Computed values

## Cs2TiN2 (space group Ibam, no. 72)
r2SCAN results
electronic dielectric constant: 4.92

## potassium cyanate (KOCN) (space group Ima2, no. 46)
r2SCAN results
electronic dielectric constant: 2.29
min. optical phonon freq. (Γ point): 99 cm⁻¹
highest Γ-point phonon frequency including LO–TO splitting: 2255 cm⁻¹

## Na3Sc(BO3)2 (space group P21/c, no. 14)
r2SCAN results
electronic dielectric constant: 2.80
min. optical phonon freq. (Γ point): 29 cm⁻¹
highest Γ-point phonon frequency including LO–TO splitting: 1395 cm⁻¹
mean infrared-active phonon frequency: 130 cm⁻¹

## Cs2LiBiF6 (space group Fm-3m, no. 225)
HSE06 results
electronic dielectric constant: 2.44
min. optical phonon freq. (Γ point): -137 cm⁻¹
highest Γ-point phonon frequency including LO–TO splitting: 432 cm⁻¹

## Na2TiMo2O9 (space group P3c1, no. 158)
r2SCAN results
electronic dielectric constant: 5.35
min. optical phonon freq. (Γ point): 32 cm⁻¹
highest Γ-point phonon frequency including LO–TO splitting: 959 cm⁻¹

## HfNI (space group R-3m)
r2SCAN results
electronic dielectric constant: 6.22

## lithium orthoniobate (Li3NbO4) (space group Pmmn, no. 59)
HSE06 results
electronic dielectric constant: 3.27
min. optical phonon freq. (Γ point): 42 cm⁻¹
highest Γ-point phonon frequency including LO–TO splitting: 885 cm⁻¹
mean infrared-active phonon frequency: 43 cm⁻¹

## BaSiN2 (space group I-42d, no. 122)
r2SCAN results
electronic dielectric constant: 5.60
min. optical phonon freq. (Γ point): 83 cm⁻¹
highest Γ-point phonon frequency including LO–TO splitting: 1011 cm⁻¹
mean infrared-active phonon frequency: 121 cm⁻¹

## cesium hexabromobismuthate(III) (Cs3BiBr6) (space group P42/m, no. 84)
r2SCAN results
electronic dielectric constant: 3.27
min. optical phonon freq. (Γ point): 20 cm⁻¹
highest Γ-point phonon frequency including LO–TO splitting: 161 cm⁻¹

## TlGe2SbSe6 (space group P1, no. 1)
r2SCAN results
electronic dielectric constant: 8.56

## thallium magnesium chloride (TlMgCl3) (space group Pm-3m, no. 221)
r2SCAN results
electronic dielectric constant: 3.55

## thallium indium diselenide (TlInSe2) (space group Fd-3m, no. 227)
r2SCAN results
electronic dielectric constant: 14.82

## Hf2ClF7 (space group Pm, no. 6)
r2SCAN results
electronic dielectric constant: 2.47

## Pb3Po2Se (space group P-3m1, no. 164)
r2SCAN results
electronic dielectric constant: 27.80

## Li2Si5O11 (space group Aem2, no. 39)
r2SCAN results
electronic dielectric constant: 2.35

## CsCaTaO4 (space group P21/m, no. 11)
r2SCAN results
electronic dielectric constant: 3.85
min. optical phonon freq. (Γ point): 42 cm⁻¹
highest Γ-point phonon frequency including LO–TO splitting: 783 cm⁻¹

## LiTaWO6 (space group P-421m)
r2SCAN results
electronic dielectric constant: 4.61
min. optical phonon freq. (Γ point): 70 cm⁻¹
highest Γ-point phonon frequency including LO–TO splitting: 986 cm⁻¹
mean infrared-active phonon frequency: 137 cm⁻¹

## Rb2PbF4 (space group I4/mmm, no. 139)
r2SCAN results
electronic dielectric constant: 2.40

## LaBrCl2 (space group P21/m, no. 11)
r2SCAN results
electronic dielectric constant: 3.83

## CaZnSn (space group F-43m, no. 216)
HSE06 results
electronic dielectric constant: 15.59
min. optical phonon freq. (Γ point): 118 cm⁻¹
highest Γ-point phonon frequency including LO–TO splitting: 212 cm⁻¹

## Na2LiPS4 (space group I-42m)
r2SCAN results
electronic dielectric constant: 4.22

## cesium phosphate (Cs3PO4) (space group I-42m, no. 121)
r2SCAN results
electronic dielectric constant: 2.67
min. optical phonon freq. (Γ point): -38 cm⁻¹
highest Γ-point phonon frequency including LO–TO splitting: 1023 cm⁻¹

## LiYS2 (space group R-3m, no. 166)
r2SCAN results
electronic dielectric constant: 5.30
min. optical phonon freq. (Γ point): 141 cm⁻¹
highest Γ-point phonon frequency including LO–TO splitting: 361 cm⁻¹

## Dy3CuGeS7 (space group P63)
r2SCAN results
electronic dielectric constant: 7.13
min. optical phonon freq. (Γ point): 46 cm⁻¹
highest Γ-point phonon frequency including LO–TO splitting: 438 cm⁻¹
mean infrared-active phonon frequency: 131 cm⁻¹